Simulation summary

Tantalum on the silicon sublattice at the Si core of a vacancy-type Frank partial in SiC [P63mc, #186] (4H polytype, b = 1/4[0001], line direction ⟨11-20⟩, fault plane (0001), lowest-energy core found, one defect every 12.3 Å along the line) was studied in dielectric-dependent r2SCAN hybrid on r2SCAN geometries (remark: the same calculation in r2SCAN missed its lab check in Si), where its binding energy to the dislocation (positive if they attract, charge +1) equals 1.28 eV.

Sb-site Si at the 30° Ga-core Shockley partial in GaSb [F-43m, #216] (Burgers vector 1/6⟨112⟩, line along ⟨110⟩, glide plane (111), core structure: glide set, with its core atoms paired along the line, one defect per 17.3 Å of line) was studied in r2SCAN (remark: this method missed its lab check in Si; only the best place tried, as it's hardly bound or is repelled; includes the potential of a charged line, which depends on the cell), where its binding energy to the dislocation (positive if they attract, charge -1) equals -0.01 eV.

Within dielectric-dependent r2SCAN hybrid on r2SCAN geometries, substitutional Ga on the In site at the In-core 90° Shockley partial in InP [F-43m, #216] (Burgers vector 1/6⟨112⟩, line along ⟨110⟩, glide plane (111), core structure: glide set, with the double-period reconstruction, one defect per 16.7 Å of line) (remark: the same calculation in r2SCAN missed its lab check in Si) is found to have a binding energy to the dislocation (positive if they attract, charge 0) of 0.17 eV.

Substitutional Au on the Ge site at the 90° Shockley partial dislocation in Ge [Fd-3m, #227] (Burgers vector 1/6⟨112⟩, line along ⟨110⟩, glide plane (111), core structure: glide set, with the double-period reconstruction, one defect per 16.1 Å of line) was studied in HSE06 on r2SCAN geometries (remark: the same calculation in r2SCAN missed its lab check in Si; an electronic state is unsure), where its binding energy to the dislocation (positive if they attract, charge -1) equals 1.42 eV.

Within HSE06 on r2SCAN geometries, Si substituting for As at the Ga-core vacancy-type Frank partial dislocation in GaAs [F-43m, #216] (partial with b = 1/3⟨111⟩ bounding a (111) stacking fault, ξ ∥ ⟨110⟩, lowest-energy core of those found, 1 defect per 16.0 Å of line length) (remark: the same calculation in r2SCAN missed its lab check in Si; includes the potential of a charged line, which depends on the cell) is found to have a binding energy to the dislocation (positive if they attract, charge -1) of 0.27 eV.

Si on P's site at the P core of the perfect 60° dislocation in GaP [F-43m] (Burgers vector 1/2⟨110⟩, line along ⟨110⟩, glide plane (111), core structure: glide set, with a 5/7 ring and a single period, one defect per 15.4 Å of line) was studied in HSE06 on r2SCAN geometries (remark: the same calculation in r2SCAN missed its lab check in Si; includes the potential of a charged line, which depends on the cell), where its binding energy to the dislocation (positive if they attract, Fermi level at mid-gap, charge +1 at the core and -1 in the bulk) equals 1.07 eV and its binding energy to the dislocation (positive if they attract, charge -1) equals 0.35 eV.

Within HSE06 on r2SCAN geometries, substitutional W on the Si site at a perfect 60° dislocation in Si [Fd-3m, #227] (Burgers vector 1/2⟨110⟩, line along ⟨110⟩, glide plane (111), core structure: glide set, with a 5/7 ring and its core atoms paired along the line, one defect per 15.4 Å of line) (remark: the same calculation in r2SCAN missed its lab check) is found to have a binding energy to the dislocation (positive if they attract, Fermi level 0.23 eV above the valence band) of 1.44 eV and a binding energy to the dislocation (positive if they attract, Fermi level 0.73 eV above the valence band) of 1.11 eV.

Cd-site Na at the 30° Te-core Shockley partial in CdTe [F-43m, #216] (Burgers vector 1/6⟨112⟩, line direction ⟨110⟩, glide plane (111), lowest-energy core found, one defect per 18.5 Å of line) was studied in HSE06 on r2SCAN geometries (remark: the same calculation in r2SCAN missed its lab check in Si; the core shifts or is rebuilt, so it depends on the defects' spacing; includes the potential of a charged line, which depends on the cell), where its binding energy to the dislocation (positive if they attract, Fermi level 0.82 eV above the valence band) equals 0.68 eV and its binding energy to the dislocation (positive if they attract, Fermi level 1.46 eV above the valence band) equals 0.03 eV.